First-principles data

Crystal; Symmetry; System; Functional; Remark; Result
HfZrO4; Pc; C on O's site next to interstitial H, polar orthorhombic phase, Hf and Zr in alternate (001) planes, charge +3, on the O site with 2 Zr at 2.04 to 2.16 Å and 1 Hf at 2.13 Å, atom: C with 1 H at 1.09 Å, 2 O at 1.45 to 1.46 Å, 1 Hf at 2.22 Å and 2 Zr at 2.54 to 2.65 Å, part of the defect; PBEsol ΔSCF on r2SCAN geometries; such values missed their lab check; ΔEB(C 1s) relative to C_O (q = -2) 6.85 eV
gas-phase reaction Ca(dmae)2 → Ca(dmae) + dmae; -; dmae: 2-dimethylaminoethoxo; PBE0-D3(BJ); not checked against measurements; "ΔH_diss(298 K) of the bond 427.2 kJ/mol; molar reaction entropy Δ_rS_m at 298 K and 1 bar 201 J/(mol K)"
a 2-atom Al cluster on α-cristobalite SiO2(101) with 4.9 single silanols per nm²; -; lowest form found, unreacted with the surface; HSE06+D3(BJ)//r2SCAN+rVV10; the same calculation in r2SCAN+rVV10 missed its lab check; "cluster binding energy per atom vs. separated adatoms on the surface (positive = bound) 0.50 eV; energy to remove one atom from the cluster as an isolated adatom 1.00 eV; per-atom atomization energy of the supported cluster, to free atoms and the bare surface 1.33 eV"
the gas-phase ion-pair formation e⁻ + MoO2F → MoOF⁺ + O⁻ + e⁻; -; -; r2SCAN-D4//ωB97X-D3(BJ); not checked against measurements; thermochemical threshold at 0 K 13.61 eV
amorphous Si₄₂C₁₀O₆₄ cell representing H-free SiOC with 9 at.% C; -; one HF molecule, at the bottleneck of one simulation cell, within a ring of 13 Si, 1 C and 12 O, centered 2.87 Å from the nearest atom of the unperturbed glass, shortest contact H···O 2.29 Å; transition-state theory on r2SCAN+rVV10; "not checked against measurements; the glass is a bond-switching model; may hold only below about 10^3 Pa; for the intact gas, which may also react with the glass; a lower path may be missing; uncertain by an order of magnitude or more; a real film may be far more permeable"; base-10 logarithm of the gas permeability of that cell in mol/(m·s·Pa) at 25 °C in the dilute limit -9.8
a-InGaZnO (In:Ga:Zn = 1:1:2); -; "O atom (of a hydroxyl; neighbours Zn at 2.14 Å (which has 5 O), In at 2.18 Å (6 O), In at 2.37 Å (6 O); H at 0.967 Å; 0.97 Å from the defect) at interstitial H (charge +1; as a hydroxyl; nearest metals Zn at 2.5 Å, Zn at 2.6 Å, In at 2.7 Å, In at 2.8 Å and Ga at 2.9 Å), broadening of 1 eV, energy axis shifted so the ZnO peak matches experiment"; r2SCAN with half a core hole; "not checked against measurements; a learned potential made the glass; includes a lasting rearrangement of the glass"; "oxygen K-edge photoabsorption cross section at peak 1 of 3 1.14 Mb; O K-edge absorption cross section at the 2nd of 3 peaks 1.12 Mb; absolute height of the 3rd of 3 oxygen K-edge absorption peaks 0.54 Mb"
Cu_2 cluster on the clean TaC(100) surface; -; best structure from the search, no reaction with the substrate; DFT-PBEsol; the same calculation in r2SCAN+rVV10 missed its lab check; "cluster binding energy per atom vs. separated adatoms on the surface (positive = bound) 0.53 eV; energy to remove one atom from the cluster as an isolated adatom 1.07 eV; E_f/atom, referenced to the bulk metal 0.93 eV; per-atom atomization energy of the supported cluster, to free atoms and the bare surface 3.14 eV"
gas-phase reaction SiBr4 + H2S → SiBr3(SH) + HBr; -; -; r2SCAN-D4//PBE0-D3(BJ); not checked against measurements; reaction enthalpy change, ΔH_rxn (298 K) 24.3 kJ/mol